{"formula": "Cu3AgCd2I8", "sg": "C2", "xc": "r2SCANh", "calculated band gap [eV]": 2.49}
{"formula": "yttrium silver tin telluride (YAgSnTe3)", "sg": "P21/m", "case": "(100) facet, film thickness 8.5 Å", "xc": "DFT-HSE06", "electron affinity [eV]": 3.54}
{"formula": "SnW2S4Se2", "sg": "P1", "case": "tellurium at the sulfur position (site 4 of 4), 1 of 16 replaced", "xc": "r2SCAN+rVV10", "substitution energy [eV]": 0.93}
{"formula": "Sc10Ge3Te3", "sg": "P-62m", "case": "neutral scandium vacancy defect (next to 2 Ge, 10 Sc and 3 Te), 32-atom host supercell, chemical potentials taken from the elemental phases", "xc": "DFT-HSE06", "remark": "doubtful: it includes the strain energy of another functional's geometry", "defect formation energy [eV]": 1.70}
{"formula": "full-Heusler Co2MnGe", "case": "lithium at the germanium position, 1 of 8 replaced", "xc": "DFT-r2SCAN", "density of states within about 0.4 eV of the Fermi level [states/eV per atom]": 0.480, "spin polarisation near the Fermi level [%]": 42.56, "net spin moment of the cell [μB]": 37.6, "largest spin moment on one atom [μB]": 3.149}
{"formula": "intermetallic MgSc4PtCu2", "sg": "R-3m", "case": "neutral copper vacancy defect, 32-atom host supercell, chemical potentials taken from the elemental phases", "xc": "r2SCAN-L", "remark": "doubtful: it includes the strain energy of another functional's geometry", "defect formation energy [eV]": 1.28}
{"formula": "potassium silver chloride (K4AgCl5)", "sg": "I4", "case": "(110) facet, film thickness 13.5 Å", "xc": "DFT-HSE06", "ionization potential [eV]": 5.51}
{"formula": "intermetallic Mo5Pt4", "sg": "I4/mmm", "xc": "DFT-HSE06", "calculated band gap [eV]": 0.00}
{"formula": "intermetallic VRh7", "sg": "Fm-3m", "case": "neutral rhodium antisite on the vanadium site, Rh-rich limit, 32-atom supercell", "xc": "DFT-r2SCAN", "defect formation energy [eV]": -0.09}
{"formula": "delafossite CuYO2", "sg": "R-3m", "case": "lithium at the copper position, 1 of 13 replaced", "xc": "r2SCAN+D3(BJ)", "substitution energy [eV]": -2.11}
{"formula": "scandium ruthenium phosphide (ScRu2P2)", "sg": "I4/mmm", "case": "(100) facet, film thickness 7.9 Å", "xc": "optB86b-vdW", "remark": "doubtful: it includes the strain energy of another functional's geometry", "surface energy [J/m²]": 2.20}
{"formula": "(110) Bi3NaO4Br2 surface", "sg": "Amm2", "case": "film thickness 5.9 Å", "xc": "DFT-r2SCAN", "surface energy [J/m²]": 0.60}
{"formula": "cesium potassium mercury arsenide (Cs2K2HgAs2)", "sg": "R-3m", "case": "neutral mercury antisite on the arsenic site, 28-atom supercell", "xc": "DD-r2SCANH", "remark": "doubtful: the k-mesh, or the interpolation on it, may be too coarse", "calculated widest gap near the Fermi level [eV]": 0.916, "calculated gap between filled and empty levels [eV]": 0.916}
{"formula": "strontium palladium antimonide (SrPdSb)", "sg": "P-6m2", "case": "(11-20) facet, film thickness 11.3 Å", "xc": "HISS+SOC", "calculated band gap [eV]": 0.00}
{"formula": "Sr2MgSb2", "sg": "Cmc21", "xc": "SCAN+rVV10", "remark": "doubtful: it includes the strain energy of another functional's geometry", "energy of formation [eV per atom]": -1.03}
{"formula": "Ti2NbSi2C5", "sg": "P3m1", "case": "neutral niobium self-interstitial, 30-atom host supercell, chemical potentials taken from the elemental phases", "xc": "SG4", "remark": "doubtful: it includes the strain energy of another functional's geometry", "defect formation energy [eV]": -2.32}